Simulation summary

diamond-cubic Ge (Fd-3m), Pt on Ge's site
functional: HSE06 hybrid DFT
distance from the Pt atom to its nearest neighbour, Ge (charge 0): 2.37 Å
displacement of the Pt atom from the lattice site (charge 0): 0.20 Å
distance from the Pt atom to its nearest neighbour, Ge (charge -1): 2.37 Å
displacement of the Pt atom from the lattice site (charge -1): 0.16 Å
distance from the Pt atom to its nearest neighbour, Ge (charge -2): 2.36 Å
displacement of the Pt atom from the lattice site (charge -2): 0.07 Å